[r2SCAN meta-GGA] U4Ir4GaSn in P4/m (remark: doubtful: it includes the strain energy of another functional's geometry): alloy formation enthalpy from the P4/mbm parent compounds U2Ir2Sn and U2Ir2Ga = -3.574 meV/atom
[r2SCAN meta-GGA] BaZnP2O7 in P-1, triclinic, Hg substitutional on Zn (Hg_{Zn}), on 1 of 4 sublattice sites (remark: doubtful: the cell isn't fully relaxed): substitutional energy = 2.94 eV